amorphous 3:1:1 indium-gallium-zinc oxide, Zn atom (bonded to 3 O; to 4 O without the defect; 2.57 Å from the defect) at an O vacancy holding one H (charge +1; as H on metal; the missing O was bonded to 3 In and 1 Zn; nearest metals In at 2.1 Å, In at 2.2 Å, Zn at 2.6 Å, In at 2.7 Å and Zn at 2.9 Å) by LAK on r2SCAN geometries (remark: such values missed their lab check; a learned potential made the glass) -> quadrupole coupling C_Q of ⁶⁷Zn 47.9 MHz